Calculated properties

With PBEsol + dilute-defect thermodynamics, we obtain for a V(Si) center in WSi2 (tungsten silicide) [I4/mmm] (remark: the same calculation in r2SCAN missed its lab check on diffusion in compounds; may not be converged with the cell's size) an Arrhenius formation energy at 300 °C at exact stoichiometry of 2.00 eV, an apparent activation energy of defect formation at 300 °C for a 0.2 at.% Si excess of 3.00 eV and an apparent activation energy of defect formation at 300 °C for a 0.2 at.% W excess of 0.37 eV.